DFT results

According to WC, Ti3Mo (No. 63) has a density of states within about 0.2 eV of the Fermi level of 1.422 states/eV per atom. According to hybrid DFT (HSE06), K2H2TeS (Cm) has a computed band gap of 1.72 eV. According to PET-OMAD-S (machine-learned potential), YAu5 (No. 123) has an elastic constant C44 of 29.70 GPa, a Poisson's ratio (Hill average) of 0.397, a longitudinal speed of sound in a polycrystal of 3.241 km/s, a transverse speed of sound in a polycrystal of 1.342 km/s and an elastic Debye temperature of 170.6 K. According to r²SCAN+SOC, NbAgCo3Ni (No. 160) has a density of states within about 0.2 eV of the Fermi level of 0.807 states/eV per atom, a largest spin moment on one atom of 1.605 μB and a largest orbital moment on one atom, in size of 0.065 μB. At the optB88-vdW level, MgZn2O3 (No. 164) shows a volume of 9.9 Å³ per atom. At the hybrid DFT (HSE06) level, Mg2HfGeSe6 (No. 146) shows a formation energy of -0.96 eV per atom. According to PET-OMat-S+D3(BJ) (machine-learned potential), ordered Cs0.25K0.75H (No. 139) (biaxial ε_∥ = +1.6%, (001) plane) has a volume of 25.3 Å³ per atom. According to DFT (r2SCAN), Ra2ZrSnO6 (Fm-3m) has a static dielectric constant of 22.0. At the DFT (PBEsol) level, CaC2N2SeS (No. 2) (remark: doubtful: it relaxed to a cell whose proportions differ from the given one's by over 8%) shows a hole mass (harmonic mean over directions) of 1.565 m_e, a shear modulus (Hill average) of 16.30 GPa, a Young's modulus (Hill average) of 41.29 GPa, a highest zone-centre vibration of the computed cell of 2031 cm⁻¹, an energy of mixing from CaC2N2S2 and CaC2N2Se2 in the C2/c structure of 2.607 meV/atom and a Poisson's ratio (Hill average) of 0.266. According to DFT (PBEsol), VPtAl2 (No. 123) has a bulk modulus of 178 GPa. At the r²SCAN+SOC level, Na2PtS2 (No. 71) shows a hole mass (harmonic mean over directions) of 1.177 m_e. According to AM05, ZnMoN2 (No. 186) (remark: doubtful: it includes the strain energy of another functional's geometry) has a formation energy of -0.56 eV per atom.